Computed values

r²SCAN run on V3Mn8Ga (P3m1) finished: logarithmic derivative of the magnetic moment with respect to volume = 2.08, bulk modulus −V(∂P/∂V) = 72.3 GPa
r²SCAN run on L12 Ni3Sn (Pm-3m) finished: reflectance at a wavelength of 450 nm = 47 %, reflectance at a wavelength of 550 nm = 65 %, reflectance at a wavelength of 633 nm = 71 %, reflectance at a wavelength of 650 nm = 71 %
r²SCAN run on Li2TiTaIr2Ga2 (P-4m2), 193Ir Mössbauer effect finished: Ir isomer shift relative to Ir metal = 1.27 mm/s
r²SCAN run on AgAsO3 (C2/c) finished: me* at 29° from the ab-plane normal = 0.33 mₑ, me*[010] = 0.41 mₑ, electron effective mass along a direction 6° from [10−1] = 0.45 mₑ
r²SCAN run on NbFeB4 (P6/mmm) finished: Im ε_inter at ħω = 3 eV = 16, Im ε_inter at ħω = 5 eV = 7.8
r2SCAN+rVV10 shifted to the HSE06 gap run on C18H20Au2N8 (P-1) finished: RI (long-wavelength limit) = 1.83, electronic part of the relative permittivity (εel) = 3.34, n(589 nm) = 1.88, optical birefringence (λ → ∞) = 0.319, 589 nm birefringence = 0.347, Abbe number (νd) = 23
r²SCAN run on IrSn4 (Ccce) finished: free-carrier plasma energy without interband screening = 4.39 eV, lowest unscreened intraband plasma energy over electric-field directions = 3.90 eV, lowest plasmon energy ħω_pl = 15.07 eV, solar energy absorption of an opaque layer = 40 %, VLT (10 nm film) = 15 %, bandwidth of hyperbolic dispersion = 0.00 eV
r²SCAN run on SrPdSn6 (Amm2) finished: abs(CQ) for Pd = 27.4 MHz, maximum palladium nuclear quadrupole resonance (NQR) frequency = 7.54 MHz
r2SCAN+rVV10 run on C20H13BrClN3O (P-1) finished: mean Bader basin volume V_Bader of C = 10.0 Å3, mean Bader basin volume V_Bader of H = 6.3 Å3, mean Bader basin volume V_Bader of O = 18.2 Å3, mean Bader basin volume V_Bader of N = 13.9 Å3, mean Bader basin volume V_Bader of Br = 37.8 Å3, mean Bader basin volume V_Bader of Cl = 28.6 Å3
r²SCAN run on LuMo6Se8 Chevrel phase finished: volume per atom = 20.4 Å3/atom
r2SCAN+rVV10 shifted to the HSE06 gap run on TlAgCeCl6 (P-31c) finished: n⊥c (λ = 589 nm) = 2.66, refractive index n in the crystallographic c direction at λ = 589 nm = 2.13
r²SCAN run on Fe2Ni2Ga (R-3m) finished: nearest-neighbour Fe–Ni distance = 2.45 Å, nearest-neighbour Ni–Ga distance = 2.45 Å